MoSeTe in P-6m2, neutral Mo-on-Se antisite, 24-atom cell, from the pure elements | rev-vdW-DF2 | formation energy E_f 5.05 eV
rhombohedral NbTaLi2O6 in R3, no. 146, neutral Li vacancy (V_Li) (site 1 of 2), 40-atom simulation cell, with respect to the elemental phases | PET-OMat-S (machine-learned potential) | formation energy E_f 4.12 eV